Relaxed structures from a DFT study of a Si vacancy near the interface of SiO2 on Si(111)

They can include metastable forms and reference structures, such as a clean host or a free molecule. Learned potentials proposed many of the starting structures, and made any amorphous part.

A periodic cell (H6O85Si181, charge -3, net moment 1 μB), relaxed in r2SCAN:
272
Lattice="11.5491 0 0 0 13.3358 0 -0.2515 0.7446 30.4363" pbc="T T T"
Si 9.541 3.619 0.595
Si 7.622 0.206 0.698
Si 11.437 0.289 0.742
Si 5.603 10.347 0.711
Si 9.587 10.273 0.709
Si 3.77 0.391 0.843
Si 1.942 3.449 0.798
Si 0.026 6.92 0.767
Si 3.747 6.935 0.758
Si 1.839 10.297 0.77
Si 5.659 3.575 0.896
Si 7.61 6.856 0.863
Si 7.586 9.174 1.371
Si 7.655 2.459 1.461
Si 11.447 2.503 1.512
Si 1.887 5.723 1.515
Si 9.607 5.81 1.5
Si 3.748 9.161 1.539
Si 1.836 12.534 1.52
Si 5.674 12.53 1.545
Si 9.548 12.479 1.547
Si 5.653 5.816 1.599
Si 11.484 9.154 1.55
Si 3.788 2.49 1.841
Si 7.619 9.168 3.782
Si 7.685 2.45 3.868
Si 11.462 2.468 3.908
Si 1.867 5.776 3.88
Si 5.683 5.82 3.931
Si 9.591 5.806 3.862
Si 3.771 9.162 3.89
Si 11.476 9.193 3.916
Si 1.82 12.511 3.908
Si 5.694 12.501 3.902
Si 9.572 12.497 3.918
Si 3.744 2.457 4.141
Si 7.642 4.697 4.618
Si 1.844 8.02 4.634
Si 9.539 8.046 4.618
Si 5.71 8.062 4.65
Si 7.629 11.372 4.646
Si 5.742 1.375 4.708
Si 3.776 4.716 4.749
Si 11.487 4.689 4.683
Si 3.755 11.392 4.675
Si 9.58 1.354 4.802
Si 11.474 11.406 4.798
Si 1.776 1.34 4.856
Si 5.749 1.346 7.043
Si -0.059 4.689 7.032
Si 7.651 4.706 6.975
Si 1.859 8.04 6.986
Si 5.718 8.072 7.008
Si 9.549 8.054 6.988
Si 3.758 11.392 7.037
Si 7.657 11.377 7.011
Si 3.787 4.719 7.071
Si 9.747 1.273 7.214
Si 11.477 11.574 7.202
Si 1.691 1.284 7.265
Si 3.774 0.297 7.801
Si 7.686 0.269 7.793
Si 1.87 3.575 7.802
Si 5.734 3.59 7.763
Si 9.546 3.564 7.757
Si 3.789 6.949 7.782
Si 7.629 6.929 7.772
Si 11.48 6.928 7.76
Si 1.804 10.259 7.758
Si 5.708 10.294 7.784
Si 9.595 10.271 7.782
Si -0.026 0.289 8.882
Si 1.825 3.6 10.138
Si 5.74 3.575 10.108
Si 9.596 3.595 10.099
Si -0.059 6.946 10.123
Si 3.792 6.942 10.127
Si 7.628 6.935 10.139
Si 1.845 10.281 10.107
Si 5.712 10.281 10.143
Si 9.547 10.309 10.141
Si 7.682 13.535 10.137
Si 3.76 13.566 10.157
Si -0.073 2.282 10.625
Si 1.653 12.573 10.626
Si 9.736 12.58 10.756
Si 7.673 2.448 10.851
Si 3.786 2.5 10.851
Si 1.87 5.82 10.898
Si 5.699 5.792 10.895
Si 9.566 5.819 10.872
Si -0.088 9.162 10.914
Si 3.766 9.167 10.868
Si 7.645 9.167 10.906
Si 5.721 12.504 10.921
Si -0.087 2.427 13.021
Si 1.783 12.459 13.023
Si 7.672 2.449 13.2
Si 3.81 2.525 13.198
Si 9.585 5.827 13.217
Si 3.761 9.152 13.204
Si 9.514 12.483 13.159
Si 1.867 5.809 13.255
Si 5.691 5.79 13.256
Si -0.099 9.14 13.294
Si 7.638 9.167 13.266
Si 5.699 12.471 13.278
Si 1.861 1.35 13.759
Si -0.061 4.633 13.934
Si 7.666 4.681 13.916
Si 5.695 8.041 13.935
Si 3.713 11.379 13.941
Si 5.717 1.395 13.985
Si 9.597 1.355 14.023
Si 1.859 8.029 14.031
Si 11.421 11.396 13.987
Si 3.764 4.713 14.146
Si 9.514 8.012 14.114
Si 7.615 11.372 14.131
Si 1.91 1.331 16.052
Si 7.691 4.651 16.236
Si 5.712 1.4 16.33
Si -0.029 4.676 16.301
Si 5.687 8.036 16.254
Si 3.719 11.336 16.306
Si 9.609 1.389 16.435
Si 1.878 8.03 16.389
Si 11.369 11.36 16.359
Si 9.47 7.948 16.517
Si 3.767 4.72 16.595
Si 7.538 11.323 16.564
Si 0.065 13.609 17.027
Si 3.78 13.575 16.975
Si 1.808 3.431 17.1
Si 5.792 3.626 17.134
Si -0.047 6.896 17.121
Si 1.752 10.273 17.064
Si 7.613 13.632 17.128
Si 9.615 3.65 17.202
Si 7.443 6.784 17.152
Si 5.541 10.158 17.246
Si 3.846 7.035 17.289
Si 9.485 10.177 17.282
H 3.714 13.612 18.456
O 0.539 13.774 18.625
O 1.53 2.979 18.695
O 6.904 6.459 18.719
O 1.633 10.314 18.711
O 7.449 0.529 18.769
O 6.116 3.857 18.758
O 9.739 3.872 18.86
O 4.134 7.417 18.911
O 5.219 9.849 18.877
O 9.553 10.007 18.953
Si 0.153 6.798 19.446
Si 1.198 1.621 19.507
Si 6.553 5.151 19.633
Si 4.525 8.716 19.831
H 1.19 5.823 19.865
O 10.242 6.254 20.019
O 0.585 8.262 20.077
Si 1.598 9.541 20.114
O 7.935 11.687 20.141
Si 8.028 13.296 20.139
Si 9.518 4.798 20.177
O 2.536 1.093 20.259
O 9.555 13.762 20.34
Si 8.889 10.401 20.365
O 7.924 4.872 20.45
O 3.124 9.172 20.51
O 0.139 1.905 20.701
O 5.312 5.347 20.682
O 7.986 9.237 21.035
O 5.52 8.489 21.129
O 1.095 10.608 21.218
O 7.212 0.543 21.38
Si 10.659 0.885 21.414
O 10.132 4.152 21.516
O 10.027 10.741 21.451
O 4.763 1.421 21.551
Si 3.161 1.479 21.683
O -0.12 12.899 21.932
Si 6.712 9.148 22.029
Si -0.122 11.285 22.01
O 2.706 2.977 22.121
Si 5.194 5.494 22.285
Si 6.036 0.901 22.381
O 10.028 1.763 22.634
O 1.417 6.874 22.59
O 6.325 10.612 22.611
O 6.649 6.059 22.685
O 3.958 6.445 22.771
O 2.651 13.791 22.845
Si 10.423 3.333 22.859
H 0.641 7.309 22.948
O 5.099 4.1 23.108
O 0.413 3.427 23.257
O 5.595 12.975 23.259
O 6.588 2.006 23.411
O 7.108 8.383 23.429
Si 1.982 3.401 23.513
Si 2.564 6.365 23.616
O 0.01 10.848 23.552
Si 6.058 11.572 23.876
Si 7.031 6.876 24.008
O 9.669 3.984 24.12
O 2.428 4.827 24.06
Si 5.978 3.272 24.181
Si 2.281 0.722 24.408
O 8.432 6.315 24.631
O 2.362 2.314 24.651
O 0.763 13.618 24.691
O 7.212 4.059 24.834
O 4.831 11.065 24.792
O 2.309 10.897 24.941
O 7.343 11.773 24.859
H 9.874 13.108 24.896
O 2.388 7.157 25.028
Si 0.728 10.594 24.962
Si 8.644 4.75 25.077
O 5.807 6.614 25.061
O 0.597 9.031 25.297
O 5.019 2.849 25.409
O 3.325 13.261 25.351
Si 3.56 11.674 25.584
Si 11.123 13.077 25.654
Si 1.483 7.951 26.111
O 0.024 11.558 26.052
Si 7.543 11.992 26.46
O 9.108 4.655 26.622
Si 5.745 6.277 26.654
O 8.946 11.318 26.912
O 7.508 13.556 26.854
Si 5.087 3.258 26.977
O 0.355 7.152 26.979
O 10.969 13.972 26.974
O 5.799 4.716 27.058
O 7.059 7.036 27.16
O 2.489 8.615 27.192
O 6.364 11.255 27.25
O 3.771 11.45 27.173
O 4.373 6.82 27.276
O 3.631 3.323 27.641
O 5.92 2.133 27.768
O 8.486 2.422 27.797
O 10.94 3.154 27.812
O 10.635 9.393 27.794
O 1.575 1.775 27.947
Si 9.427 3.716 27.916
Si 7.312 1.356 27.997
Si 3.768 8.096 28.047
O 4.902 9.239 28.044
Si 5.025 10.847 28.02
Si -0.024 1.664 28.083
O 9.482 7.066 28.103
Si 10.919 7.81 28.103
Si 9.316 10.293 28.115
O 8.076 9.25 28.248
Si 7.981 7.638 28.313
Si 2.688 2.632 28.754
O 9.225 4.431 29.352
O 7.35 0.734 29.477
O 11.086 1.089 29.52
O 3.372 7.688 29.538
O 9.475 11.119 29.483
O 5.082 11.381 29.525
O 1.97 3.804 29.626
O 0.024 7.651 29.556
O 3.509 1.569 29.664
O 7.274 7.23 29.683
H 1.593 11.021 29.71
H 5.23 4.303 29.847

A periodic cell (H6O85Si181, charge -2), relaxed in r2SCAN:
272
Lattice="11.5491 0 0 0 13.3358 0 -0.2515 0.7446 30.4363" pbc="T T T"
Si 9.566 3.594 0.578
Si 7.641 0.192 0.667
Si 11.455 0.272 0.695
Si 0.053 6.88 0.741
Si 9.605 10.25 0.672
Si 1.875 10.259 0.728
Si 5.628 10.324 0.701
Si 3.8 0.375 0.787
Si 1.991 3.44 0.761
Si 3.787 6.906 0.766
Si 5.753 3.548 0.889
Si 7.637 6.835 0.862
Si 11.491 2.496 1.444
Si 7.611 9.153 1.359
Si 1.865 12.508 1.443
Si 7.728 2.415 1.514
Si 1.92 5.704 1.511
Si 9.633 5.782 1.491
Si 3.778 9.135 1.532
Si 11.507 9.12 1.484
Si 5.696 12.515 1.517
Si 9.56 12.456 1.478
Si 5.697 5.781 1.612
Si 3.857 2.48 1.775
Si 11.5 2.451 3.824
Si 11.492 9.125 3.839
Si 7.635 9.151 3.768
Si 1.843 12.496 3.825
Si 9.571 12.484 3.828
Si 7.81 2.37 3.938
Si 1.899 5.752 3.877
Si 5.74 5.774 3.949
Si 9.619 5.772 3.855
Si 3.795 9.136 3.881
Si 5.711 12.487 3.877
Si 3.85 2.453 4.07
Si 7.705 4.63 4.646
Si 1.861 8.005 4.617
Si 5.736 8.028 4.64
Si 9.55 8.018 4.595
Si 3.763 11.379 4.633
Si 7.643 11.359 4.62
Si 11.466 11.351 4.613
Si 5.814 1.348 4.72
Si 1.862 1.367 4.685
Si -0.03 4.657 4.666
Si 3.814 4.693 4.738
Si 9.748 1.257 4.871
Si 11.278 11.646 6.947
Si 1.577 1.342 7.031
Si 7.791 4.548 7.007
Si -0.036 4.69 7.022
Si 5.733 8.017 6.997
Si 9.542 8.034 6.97
Si 1.814 8.118 6.97
Si 3.714 11.402 6.996
Si 7.588 11.378 6.992
Si 5.818 1.313 7.062
Si 3.817 4.719 7.064
Si 10.5 0.801 7.394
Si 3.699 0.31 7.74
Si 11.477 6.937 7.744
Si 9.522 10.271 7.732
Si 1.688 10.406 7.705
Si 7.897 0.253 7.759
Si 9.749 3.314 7.773
Si 1.887 3.569 7.756
Si 5.779 3.57 7.756
Si 7.664 6.838 7.761
Si 3.759 6.976 7.758
Si 5.663 10.264 7.753
Si 11.254 0.355 9.887
Si 3.7 0.279 10.106
Si 1.824 3.596 10.109
Si 5.726 3.599 10.102
Si 9.559 3.622 10.093
Si 7.611 6.946 10.126
Si -0.08 6.957 10.106
Si 3.754 6.959 10.105
Si 1.768 10.31 10.06
Si 5.664 10.29 10.111
Si 9.52 10.304 10.108
Si 7.585 13.568 10.091
Si 1.673 12.56 10.747
Si 3.708 9.197 10.84
Si 3.775 2.526 10.865
Si 7.646 2.464 10.864
Si 11.432 2.481 10.891
Si 1.841 5.822 10.89
Si 5.671 5.822 10.889
Si 9.546 5.844 10.876
Si 7.602 9.187 10.891
Si 11.424 9.171 10.918
Si 5.642 12.512 10.901
Si 9.491 12.519 10.953
Si 1.754 12.488 13.127
Si -0.099 2.5 13.227
Si 7.644 2.473 13.215
Si 3.794 2.552 13.216
Si 9.563 5.849 13.223
Si 3.721 9.181 13.185
Si 1.854 5.83 13.256
Si 5.665 5.814 13.253
Si 7.607 9.186 13.259
Si 11.42 9.156 13.3
Si 5.66 12.5 13.271
Si 9.464 12.498 13.322
Si 1.861 1.384 13.836
Si 7.642 4.709 13.921
Si 5.657 8.067 13.926
Si 5.694 1.415 14.006
Si -0.076 4.716 14.019
Si 1.835 8.052 14.034
Si 3.696 11.394 13.967
Si 11.395 11.396 14.049
Si 9.55 1.399 14.109
Si 9.482 8.033 14.115
Si 3.746 4.74 14.164
Si 7.546 11.373 14.175
Si 1.909 1.354 16.121
Si 7.675 4.674 16.239
Si 5.663 8.057 16.248
Si 3.701 11.36 16.327
Si 5.695 1.424 16.352
Si -0.038 4.727 16.37
Si 1.859 8.053 16.393
Si 11.353 11.378 16.412
Si 9.585 1.419 16.505
Si 9.449 7.967 16.514
Si 3.752 4.745 16.617
Si 7.517 11.344 16.605
Si 3.779 13.591 17.022
Si 1.796 3.463 17.149
Si 5.782 3.654 17.148
Si 7.423 6.808 17.145
Si 1.742 10.29 17.088
Si 0.048 13.633 17.067
Si 9.597 3.69 17.234
Si -0.066 6.948 17.162
Si 7.586 13.658 17.17
Si 3.827 7.063 17.299
Si 5.52 10.173 17.257
Si 9.469 10.181 17.302
H 3.741 13.601 18.504
O 0.524 0.46 18.658
O 1.513 3.005 18.737
O 6.894 6.49 18.71
O 1.641 10.322 18.729
O 7.409 0.547 18.805
O 6.125 3.888 18.764
O 9.718 3.918 18.883
O 4.113 7.451 18.913
O 5.199 9.872 18.881
O 9.554 9.962 18.96
Si 1.186 1.641 19.547
Si 0.141 6.847 19.487
Si 6.547 5.189 19.639
Si 4.513 8.74 19.846
H 1.181 5.864 19.875
O 10.23 6.298 20.045
O 0.575 8.305 20.123
Si 1.596 9.576 20.149
O 7.968 11.68 20.085
Si 9.507 4.841 20.207
Si 8.023 13.288 20.154
O 2.53 1.1 20.271
Si 8.898 10.391 20.37
O 9.537 13.797 20.353
O 7.912 4.921 20.466
O 3.12 9.196 20.537
O 0.126 1.92 20.734
O 5.297 5.394 20.668
O 5.518 8.509 21.128
O 7.981 9.249 21.051
O 1.102 10.665 21.229
Si 10.633 0.909 21.444
O 10.035 10.742 21.447
O 7.202 13.79 21.419
O 4.768 1.399 21.542
O 10.13 4.184 21.53
Si 3.169 1.471 21.696
Si 6.699 9.177 22.039
Si -0.13 11.304 22.033
O -0.159 12.918 21.964
O 2.722 2.969 22.138
Si 5.185 5.53 22.274
Si 6.033 0.892 22.397
O 1.38 6.83 22.603
O 6.304 10.652 22.587
O 10.005 1.8 22.653
O 6.634 6.113 22.672
O 3.936 6.461 22.758
Si 10.429 3.364 22.873
O 2.659 13.78 22.852
H 0.602 7.25 22.975
O 5.113 4.123 23.071
O 0.425 3.437 23.25
O 5.578 13.006 23.324
O 6.615 2.036 23.36
O 7.081 8.426 23.448
Si 1.991 3.396 23.527
Si 2.553 6.355 23.619
O 0.003 10.842 23.564
Si 6.045 11.58 23.883
Si 7.015 6.909 24.01
Si 5.994 3.292 24.138
O 9.696 4.039 24.131
O 2.452 4.817 24.075
Si 2.277 0.71 24.414
O 8.42 6.351 24.627
O 2.351 2.301 24.661
O 0.756 13.602 24.671
O 7.222 4.083 24.795
O 4.824 11.052 24.794
O 7.346 11.747 24.847
O 2.306 10.881 24.947
H 9.869 13.078 24.875
O 2.387 7.162 25.021
Si 0.724 10.587 24.977
Si 8.642 4.785 25.072
O 5.792 6.624 25.057
O 0.59 9.025 25.313
O 5.029 2.847 25.351
O 3.312 13.248 25.365
Si 3.555 11.661 25.59
Si 11.115 13.07 25.637
Si 1.478 7.937 26.113
O 0.027 11.56 26.062
Si 7.553 11.962 26.448
O 9.089 4.675 26.62
Si 5.736 6.26 26.645
O 7.532 13.525 26.841
O 10.953 0.66 26.934
Si 5.091 3.238 26.924
O 8.954 11.275 26.883
O 5.802 4.694 27.023
O 0.347 7.115 26.954
O 7.051 7.01 27.162
O 2.475 8.583 27.214
O 6.372 11.233 27.242
O 3.775 11.432 27.177
O 4.363 6.789 27.276
O 3.634 3.302 27.581
O 5.918 2.103 27.703
O 8.482 2.418 27.747
O 10.93 3.169 27.805
O 10.643 9.353 27.793
O 1.565 1.781 27.924
Si 9.411 3.717 27.897
Si 7.315 1.346 27.956
Si 3.77 8.069 28.048
O 4.904 9.213 28.025
Si 5.033 10.82 28.01
Si -0.034 1.674 28.051
O 9.479 7.033 28.104
Si 10.92 7.766 28.089
Si 9.322 10.256 28.089
O 8.078 9.221 28.235
Si 7.979 7.61 28.308
Si 2.702 2.625 28.709
O 9.186 4.41 29.342
O 7.341 0.756 29.45
O 9.477 11.096 29.45
O 11.078 1.075 29.479
O 0.042 7.585 29.533
O 3.408 7.662 29.549
O 5.098 11.346 29.519
O 3.528 1.558 29.612
O 2.022 3.815 29.588
O 7.279 7.212 29.685
H 1.65 10.952 29.669
H 5.413 4.274 29.833

A periodic cell (H6O85Si181, charge -2), relaxed in r2SCAN:
272
Lattice="11.5491 0 0 0 13.3358 0 -0.2515 0.7446 30.4363" pbc="T T T"
Si 9.53 3.654 0.567
Si 7.592 0.224 0.654
Si 11.421 0.31 0.706
Si 9.571 10.286 0.679
Si 5.585 10.368 0.708
Si 3.75 0.424 0.815
Si 1.938 3.486 0.751
Si 5.646 3.625 0.825
Si 7.603 6.886 0.85
Si 0.021 6.961 0.774
Si 3.744 6.97 0.759
Si 1.824 10.325 0.765
Si 7.627 2.491 1.389
Si 11.445 2.538 1.447
Si 7.571 9.199 1.36
Si 1.883 5.758 1.506
Si 9.6 5.842 1.488
Si 3.729 9.191 1.544
Si 9.52 12.493 1.475
Si 1.817 12.565 1.501
Si 5.648 12.559 1.525
Si 5.651 5.845 1.59
Si 11.467 9.198 1.563
Si 3.793 2.536 1.786
Si 7.63 2.494 3.787
Si 11.465 2.506 3.828
Si 9.584 5.838 3.848
Si 7.596 9.193 3.768
Si 9.523 12.509 3.823
Si 1.857 5.824 3.875
Si 5.681 5.849 3.924
Si 3.747 9.198 3.894
Si 11.448 9.252 3.931
Si 5.653 12.53 3.884
Si 1.783 12.561 3.889
Si 3.747 2.512 4.081
Si 9.536 1.388 4.609
Si 7.641 4.716 4.602
Si 1.814 8.074 4.645
Si 5.69 8.088 4.64
Si 9.52 8.079 4.61
Si 7.592 11.398 4.616
Si 5.721 1.406 4.691
Si 11.482 4.713 4.653
Si 3.771 4.757 4.735
Si 3.71 11.43 4.666
Si 1.79 1.409 4.789
Si 11.411 11.493 4.797
Si 9.864 1.068 6.923
Si 5.734 1.374 7.036
Si 7.727 4.632 6.963
Si -0.034 4.694 7.004
Si 5.711 8.06 6.998
Si 9.538 8.079 6.981
Si 1.788 8.165 6.999
Si 3.69 11.432 7.031
Si 7.572 11.375 6.986
Si 3.793 4.779 7.058
Si 1.571 1.329 7.168
Si 11.234 11.872 7.223
Si 7.734 0.267 7.721
Si 9.662 3.397 7.697
Si 5.749 3.619 7.75
Si 3.692 0.343 7.766
Si 1.903 3.579 7.752
Si 7.646 6.895 7.758
Si 11.463 6.943 7.75
Si 3.746 7.018 7.772
Si 5.642 10.288 7.769
Si 9.528 10.316 7.772
Si 1.656 10.456 7.767
Si -0.001 13.419 9.794
Si 9.614 3.519 10.049
Si 1.858 3.561 10.1
Si 5.757 3.569 10.096
Si -0.054 6.919 10.111
Si 3.788 6.916 10.117
Si 7.644 6.896 10.125
Si 1.832 10.247 10.109
Si 5.704 10.251 10.126
Si 9.537 10.253 10.135
Si 7.696 13.539 10.082
Si 3.791 13.575 10.133
Si -0.046 2.309 10.755
Si 7.683 2.427 10.849
Si 9.586 5.762 10.846
Si 3.814 2.491 10.867
Si 1.867 5.782 10.896
Si 5.705 5.78 10.894
Si 3.761 9.138 10.869
Si 7.633 9.129 10.911
Si 11.458 9.129 10.931
Si 1.838 12.456 10.89
Si 5.743 12.478 10.901
Si 9.634 12.478 10.901
Si -0.058 2.419 13.128
Si 7.689 2.43 13.203
Si 3.835 2.514 13.216
Si 9.597 5.791 13.201
Si 3.767 9.133 13.212
Si 1.852 12.419 13.226
Si 1.884 5.789 13.258
Si 5.7 5.772 13.258
Si -0.093 9.11 13.311
Si 7.643 9.138 13.273
Si 5.728 12.46 13.274
Si 9.526 12.459 13.285
Si 1.902 1.344 13.832
Si 7.676 4.662 13.918
Si 5.698 8.019 13.946
Si 5.739 1.378 13.999
Si -0.043 4.639 13.972
Si 1.871 8.008 14.045
Si 3.787 11.337 14.02
Si 9.601 1.352 14.079
Si 9.52 7.976 14.111
Si -0.107 11.352 14.058
Si 3.779 4.7 14.166
Si 7.614 11.334 14.167
Si 1.94 1.326 16.116
Si 7.702 4.636 16.238
Si 5.732 1.389 16.345
Si -0.015 4.673 16.333
Si 5.697 8.021 16.265
Si 1.891 8.014 16.404
Si 3.756 11.319 16.369
Si 11.386 11.34 16.418
Si 9.621 1.383 16.48
Si 9.483 7.923 16.514
Si 3.78 4.71 16.618
Si 7.557 11.308 16.599
Si 3.813 13.564 17.021
Si 1.82 3.431 17.141
Si 5.808 3.616 17.148
Si -0.034 6.891 17.148
Si 1.777 10.255 17.095
Si 0.079 13.6 17.06
Si 9.624 3.649 17.224
Si 7.456 6.768 17.152
Si 7.624 13.623 17.156
Si 3.859 7.025 17.309
Si 5.567 10.134 17.283
Si 9.5 10.144 17.303
H 3.773 13.607 18.502
O 1.52 2.99 18.731
O 6.922 6.448 18.716
O 1.663 10.296 18.735
O 0.544 13.775 18.653
O 7.445 0.523 18.79
O 6.141 3.85 18.766
O 9.739 3.881 18.874
O 4.141 7.412 18.925
O 5.252 9.826 18.907
O 9.558 9.939 18.962
Si 1.199 1.625 19.54
Si 0.163 6.797 19.477
Si 6.565 5.149 19.644
H 1.197 5.817 19.887
Si 4.54 8.701 19.86
O 10.247 6.259 20.035
O 0.598 8.261 20.1
Si 1.615 9.534 20.147
O 7.968 11.664 20.101
Si 9.524 4.802 20.199
Si 8.036 13.273 20.153
O 2.545 1.093 20.266
Si 8.902 10.374 20.371
O 9.554 13.765 20.356
O 7.931 4.876 20.469
O 3.14 9.16 20.536
O 0.139 1.9 20.728
O 5.315 5.358 20.673
O 7.99 9.23 21.055
O 5.531 8.473 21.152
O 1.112 10.612 21.236
Si 10.655 0.881 21.439
O 10.044 10.727 21.442
O 7.209 13.807 21.402
O 4.775 1.411 21.543
O 10.147 4.149 21.524
Si 3.175 1.474 21.692
O -0.125 12.892 21.947
Si 6.713 9.154 22.049
Si -0.116 11.278 22.024
O 2.718 2.97 22.131
Si 5.191 5.508 22.278
Si 6.038 0.887 22.389
O 1.396 6.853 22.609
O 6.317 10.628 22.599
O 10.025 1.765 22.653
O 6.638 6.093 22.678
O 3.944 6.444 22.76
O 2.662 13.783 22.847
Si 10.433 3.333 22.872
H 0.621 7.274 22.984
O 5.113 4.105 23.082
O 0.424 3.419 23.264
O 5.575 12.984 23.289
O 6.608 2.011 23.384
Si 1.993 3.392 23.524
O 7.103 8.407 23.456
Si 2.561 6.354 23.623
O 0.001 10.833 23.562
Si 6.048 11.572 23.879
Si 7.023 6.891 24.013
O 9.682 4.001 24.123
O 2.444 4.816 24.072
Si 5.989 3.274 24.154
Si 2.285 0.711 24.41
O 8.428 6.328 24.62
O 2.366 2.302 24.658
O 0.764 13.608 24.677
O 7.216 4.068 24.81
O 4.83 11.049 24.796
O 2.307 10.888 24.935
O 7.34 11.769 24.851
H 9.877 13.085 24.868
O 2.394 7.149 25.035
Si 0.727 10.585 24.971
Si 8.642 4.764 25.066
O 5.798 6.621 25.062
O 0.601 9.021 25.305
O 5.021 2.845 25.371
O 3.324 13.25 25.355
Si 3.557 11.662 25.583
Si 11.119 13.071 25.636
Si 1.496 7.949 26.119
O 0.029 11.56 26.055
Si 7.545 12.01 26.447
O 9.094 4.673 26.613
Si 5.746 6.269 26.652
O 7.526 13.581 26.817
Si 5.073 3.252 26.939
O 8.948 11.335 26.894
O 10.949 13.988 26.94
O 5.793 4.703 27.032
O 0.376 7.153 27.001
O 7.075 7.004 27.156
O 2.509 8.622 27.186
O 3.765 11.44 27.172
O 4.387 6.815 27.298
O 6.366 11.3 27.262
O 3.614 3.328 27.594
O 5.892 2.121 27.734
O 8.454 2.451 27.811
O 10.916 3.165 27.802
O 10.635 9.399 27.76
O 1.553 1.796 27.921
Si 9.408 3.737 27.904
Si 7.293 1.365 27.967
Si 3.789 8.108 28.044
O 4.931 9.243 28.025
Si 5.029 10.854 28.014
Si -0.044 1.674 28.053
O 9.493 7.074 28.115
Si 10.926 7.826 28.102
Si 9.313 10.292 28.079
O 8.071 9.25 28.195
Si 7.986 7.639 28.296
Si 2.671 2.656 28.716
O 9.213 4.474 29.331
O 7.309 0.725 29.442
O 11.073 1.086 29.487
O 3.384 7.728 29.541
O 9.47 11.098 29.459
O 5.061 11.378 29.525
O 3.485 1.596 29.637
O 1.972 3.847 29.582
O 0.019 7.712 29.567
O 7.272 7.261 29.673
H 1.572 11.03 29.707
H 5.214 4.394 29.779
